Simulation summary

crystal  symmetry  case  functional  remark  result
rutile SnO2  P42/mnm  Al on Sn's site next to In on Sn's site, in its lowest form at each charge  hybrid DFT (HSE06)  the supercell may bias an open shell's anisotropy; not checked against measurements  shift of the defect formation energy on -1.5% hydrostatic volume change, q = -1, Fermi level pinned at the valence band maximum -50 meV; shift of the defect formation energy on +1.5% hydrostatic volume change, q = -1, Fermi level pinned at the valence band maximum 41 meV; E_form(ε_biax = -2%) − E_form(ε_biax = 0), (001) plane, q = -1, EF = EV -28 meV; E_form(ε_biax = +2%) − E_form(ε_biax = 0), (001) plane, q = -1, EF = EV -6 meV; formation energy relative to the unstrained crystal at -1% strain under [100] uniaxial stress, charge -1, Fermi energy at the valence band edge 0 meV; formation energy relative to the unstrained crystal at +1% strain under [100] uniaxial stress, charge -1, Fermi energy at the valence band edge 3 meV
sinoite (disilicon dinitride oxide)  -  Sb atom occupying a Si lattice site, net spin 1 μB at charge 0 and 0 μB at charge -1  DD-r2SCAN  -  ε(0/-) − Ev 4.25 eV; Ec − ε(0/-) 3.80 eV
H transfer to the surface, BHOC(CH3)(CHC(CH3)(O))* → BOC(CH3)(CHC(CH3)(O))* + H*, on Pt(111)  -  -  r2SCAN+rVV10//rev-vdW-DF2  the same calculation in rev-vdW-DF2 missed its lab check; the saddle has no imaginary mode on a rigid slab  barrier height from the adsorbed reactant to the transition state 0.06 eV
In2O3 with an amorphous structure  -  O atom (bonded to 3 In at 2.10 to 2.11 Å), defect-free, quenched sample 5  r2SCAN with semicore states  such values missed their lab check; a learned potential made the glass  C_Q(¹⁷O) 4.75 MHz